## HfZrN2 (P4/mmm), neutral N vacancy (next to 4 Hf and 2 Zr), under +1% of biaxial strain in the (001) plane, 32-atom cell, from the pure elements
DFT (PBE) results
remark: doubtful: it includes the strain energy of another functional's geometry
defect formation energy: 3.29 eV

## Cd2Zn3Se4Te (Imm2), (100) surface, 4.2 Å film
LAK results
remark: doubtful: it includes the strain energy of another functional's geometry
surface energy: 0.30 J/m²

## (001)-oriented scheelite lanthanum orthoniobate surface, slab thickness = 8.6 Å
DFT (PBEsol) results
electron affinity: 2.97 eV

## Ga4P2AsSb (Cm), (010) surface, 10.0 Å film
DFT-LDA results
ionization potential: 5.08 eV

## YPb3 (Pm-3m), (111) surface, 14.1 Å film
DFT-LDA results
density of states within about 0.2 eV of the Fermi level: 0.641 states/eV per atom

## Ti2Zr3HfN6 (Cm), neutral nitrogen interstitial, relative to the pure elements, supercell of 36 atoms
DFT (PBEsol) results
remark: doubtful
defect formation energy: 2.82 eV

## titanium orthosilicate (P321), nitrogen-on-oxygen substitution (next to 1 Si and 1 Ti), x_N = 4.17%
DFT (PBEsol) results
remark: doubtful
largest spin moment on one atom: 0.273 μB

## NiMo (P4/mmm), at a (001) biaxial strain of +1.6%
DFT (PBEsol) results
lattice constant a: 2.649 Å
lattice constant c: 3.676 Å

## Sb3AsO6 (P21)
PBE+D3(BJ) results
remark: doubtful
volume: 16.6 Å³ per atom

## (010)-oriented SnMgO2 surface (P21/m), slab thickness = 5.3 Å
DFT (PBEsol) results
surface energy: 0.87 J/m²

## (110)-oriented Co2Rh2Ru surface (I4/mmm), slab thickness = 3.7 Å
DFT (PBEsol) results
density of states within about 0.2 eV of the Fermi level: 1.476 states/eV per atom
spin polarisation near the Fermi level: -36.28 %
largest spin moment on one atom: 1.940 μB

## thallium lead triiodide (Cmcm), neutral vacant iodine site (site 2 of 2), periodic cell with 30 atoms
DFT (PBEsol) results
remark: doubtful
net spin moment of the cell: 0.500 μB
largest spin moment on one atom: 0.068 μB

## Al3Ga3N5P (P3m1), neutral nitrogen interstitial, relative to the pure elements, supercell of 36 atoms
PET-OMAD-S (machine-learned potential) results
defect formation energy: -0.57 eV

## Ge2SiC (P-4m2), neutral C-on-Si antisite, 32-atom cell
r2SCAN meta-GGA results
mean outward shift of the defect site's first shell of neighbours: -0.260 Å
largest shift of a host atom: 0.264 Å

## (010)-oriented ordered Sn0.5Si0.5O2 surface (Cmmm), slab thickness = 9.8 Å
HSE06@PBE results
ionization potential: 8.33 eV

## ordered InSe0.5S0.5 (R3m), 2D form, 1-layer
PBE+D3 results
computed band gap: 1.75 eV

## (100)-oriented PdCoFe surface (I4mm), slab thickness = 7.0 Å
PET-OMat-S (machine-learned potential) results
surface energy: 1.89 J/m²

## (110)-oriented rock-salt aluminium nitride surface, slab thickness = 4.3 Å
DFT (PBE) results
work function: 4.37 eV
measured: AlN (P63mc): work function 4.7 eV

## SnAuCu, (001) slab, approximately 13 Å in thickness, {001}-oriented in the parent tetragonal frame, antimony in place of the outermost tin
PW91 results
work function: 4.66 eV

## CoCu3 (P4/mmm)
RPBE results
density of states within about 0.2 eV of the Fermi level: 0.709 states/eV per atom
mean Fermi velocity: 3.777 10⁵ m/s
spin polarisation near the Fermi level: -56.94 %
largest spin moment on one atom: 1.639 μB

## Pd2CuFe5N2 (I4/mmm)
DFT (PBE) results
net moment: 1.37 μB per atom

## SnGeSi2O8 (Pm), Bi substituting for Sn, 1 in 4
PBE+D3(BJ) results
remark: doubtful: the moment doesn't fit the electron count, so bands are partly filled on this k-mesh
net spin moment of the cell: 0.889 μB
largest spin moment on one atom: 0.168 μB

## Ti2CuAl (Pmmm)
DFT (PBE) results
remark: without LO-TO splitting
top optical phonon: 332 cm⁻¹

## Sc2InGaN4 (Cmmm), neutral N vacancy (next to 1 Ga, 1 In and 4 Sc), 32-atom cell, from the pure elements
DFT (PBE) results
defect formation energy: 2.16 eV

## AuAg (P63/mmc)
PET-OMat-S (machine-learned potential) results
energy of formation: -0.05 eV per atom
measured: Ag0.5Au0.5 (alloy, Fm-3m): formation enthalpy -0.95 kcal/mol (solid solution)

## α-V2O5 (Pmmn), Sn substituting for V, 12.5% Sn
PBE+D3(BJ) results
net spin moment of the cell: 1 μB
largest spin moment on one atom: 0.765 μB

## ordered PtS0.5SeTe0.5 (P3m1)
DFT-LDA results
density of states within about 0.4 eV of the Fermi level: 0.289 states/eV per atom

## Nb2ZrHf2S10 (P1), neutral antisite hafnium on the niobium sublattice (site 1 of 2), periodic cell with 30 atoms
r2SCAN+D3(BJ) results
density of states within about 0.4 eV of the Fermi level: 0.233 states/eV per atom

## hcp Al (P63/mmc), (10-10) surface, 4.9 Å film
WC results
density of states within about 0.2 eV of the Fermi level: 0.487 states/eV per atom

## zinc-blende CdS (F-43m), (110) surface, 14.4 Å film
r2SCAN meta-GGA results
ionization potential: 6.24 eV
measured: CdS (phase not stated): ionisation energy 6.7 eV (single crystal, (110) face, 1x1 surface)

## Al2GaAs3 (P3m1), neutral vacant aluminum site (site 2 of 2), relative to the pure elements, supercell of 24 atoms
DFT (PBEsol) results
remark: doubtful
defect formation energy: 3.58 eV

## (11-20)-oriented ordered Ga0.5Al0.5As0.5Sb0.5 surface (P3m1), slab thickness = 4.2 Å
HSE06@PBE results
computed band gap: 2.24 eV